Relaxed structures from a DFT study of the reaction Rh(EtCp)(cod)* + O* → Rh(cod)* + cyclo[C(CH2CH3)(O)CHCHCHCH]* on Rh(111) precovered with 7.6 O per nm²

They can include metastable forms and reference structures, such as a clean host or a free molecule. Learned potentials proposed many of the starting structures, and made any amorphous part.

A slab (O12Rh100), relaxed in rev-vdW-DF2 with the first 50 atoms held:
112
Lattice="13.4753 0 0 -6.7377 11.67 0 0 0 27.5" pbc="T T F"
Rh 0 1.556 6
Rh 2.695 1.556 6
Rh 5.39 1.556 6
Rh 8.085 1.556 6
Rh 10.78 1.556 6
Rh -1.347 3.89 6
Rh 1.348 3.89 6
Rh 4.043 3.89 6
Rh 6.738 3.89 6
Rh 9.433 3.89 6
Rh -2.695 6.224 6
Rh 0 6.224 6
Rh 2.695 6.224 6
Rh 5.39 6.224 6
Rh 8.085 6.224 6
Rh -4.043 8.558 6
Rh -1.347 8.558 6
Rh 1.348 8.558 6
Rh 4.043 8.558 6
Rh 6.738 8.558 6
Rh -5.39 10.892 6
Rh -2.695 10.892 6
Rh 0 10.892 6
Rh 2.695 10.892 6
Rh 5.39 10.892 6
Rh 1.348 0.778 8.2
Rh 4.043 0.778 8.2
Rh 6.738 0.778 8.2
Rh 9.433 0.778 8.2
Rh 12.128 0.778 8.2
Rh 0 3.112 8.2
Rh 2.695 3.112 8.2
Rh 5.39 3.112 8.2
Rh 8.085 3.112 8.2
Rh 10.78 3.112 8.2
Rh -1.347 5.446 8.2
Rh 1.348 5.446 8.2
Rh 4.043 5.446 8.2
Rh 6.738 5.446 8.2
Rh 9.433 5.446 8.2
Rh -2.695 7.78 8.2
Rh 0 7.78 8.2
Rh 2.695 7.78 8.2
Rh 5.39 7.78 8.2
Rh 8.085 7.78 8.2
Rh -4.043 10.114 8.2
Rh -1.347 10.114 8.2
Rh 1.348 10.114 8.2
Rh 4.043 10.114 8.2
Rh 6.738 10.114 8.2
Rh 8.084 0.005 10.337
Rh 10.776 0 10.329
Rh 4.042 2.335 10.328
Rh -0.001 4.666 10.339
Rh 10.776 4.672 10.323
Rh 4.037 7.004 10.348
Rh 0.009 9.342 10.345
Rh -4.043 11.665 10.347
Rh 1.351 2.341 10.373
Rh 6.729 2.328 10.391
Rh 9.424 2.344 10.403
Rh 12.12 2.335 10.351
Rh 2.705 4.665 10.38
Rh 5.392 4.678 10.357
Rh 8.078 4.674 10.38
Rh -4.03 6.992 10.378
Rh -1.335 7.011 10.413
Rh 1.352 7.007 10.357
Rh 6.735 7.003 10.374
Rh -5.382 9.329 10.358
Rh -2.687 9.337 10.379
Rh 5.394 9.335 10.373
Rh 2.715 9.353 10.434
Rh -1.339 11.667 10.415
Rh 6.731 11.661 10.363
Rh 8.069 1.547 12.548
Rh 0.038 1.588 12.51
Rh 10.805 1.574 12.541
Rh 5.35 6.222 12.542
Rh -5.425 10.937 12.498
Rh 2.632 1.557 12.597
Rh -1.34 3.826 12.573
Rh 1.356 3.852 12.593
Rh 4.047 3.875 12.56
Rh 6.728 3.882 12.638
Rh -2.632 6.172 12.577
Rh 0.026 6.174 12.562
Rh -4.051 8.518 12.648
Rh 1.358 8.559 12.561
Rh 6.784 8.576 12.638
Rh -2.748 10.882 12.647
Rh 5.433 10.93 12.636
Rh 5.331 1.55 12.703
Rh 9.421 3.86 12.696
Rh 2.667 6.197 12.681
Rh 8.058 6.24 12.664
Rh -1.359 8.498 12.666
Rh 4.011 8.539 12.697
Rh -0.017 10.898 12.691
Rh 2.705 10.884 12.741
O -2.578 4.655 13.846
O 0.071 9.22 13.849
O 5.434 9.36 13.848
O 8.043 0.129 13.875
O 10.85 0.145 13.852
O 3.892 0.776 13.886
O 5.329 3.182 13.881
O 8.04 4.669 13.889
O 1.278 5.362 13.878
O 4.092 6.898 13.878
O 8.085 7.779 13.935
O -2.727 9.319 13.88
